Task: estimate the r2SCAN result for intermetallic SrTa<sub>2</sub>Ir<sub>2</sub> (I4/mmm).
Answer: shear modulus 60.6 GPa, Young's modulus 159 GPa, Poisson ratio 0.31, density 13 g/cm³, hydrostatic bulk modulus 138 GPa and universal anisotropy index 0.22

Task: estimate the r2SCAN result for Sb-121 Mossbauer data on titanium niobium gallium antimonide Ti<sub>7</sub>Nb<sub>3</sub>Ga<sub>3</sub>Sb<sub>3</sub> (P-62m).
Answer: isomer shift against InSb (Sb) 2.35 mm/s, quadrupole coupling (Sb) 5.57 mm/s, field gradient Vzz (Sb) -12.7 ×10²¹ V/m² and field gradient's asymmetry (Sb) 0.46

Task: estimate the r2SCAN result for the silver hafnium fluoride Ag<sub>2</sub>HfF<sub>8</sub> (P-3m1).
Answer: electron density of states mass 3.8 m_e, effective density of conduction states at 300 K 1.9e+20 per cm³, distance to the next conduction band of its spin 0.00 eV, hole mass 0.62 m_e, hole density of states mass 7.5 m_e and effective density of valence states at 300 K 5.2e+20 per cm³

Task: estimate the r2SCAN result for Sc<sub>4</sub>BiSbN (Cmcm).
Answer: shear modulus 43.6 GPa, Young's modulus 112 GPa, Poisson ratio 0.28, density 6.05 g/cm³, hydrostatic bulk modulus 85.9 GPa and universal anisotropy index 1.0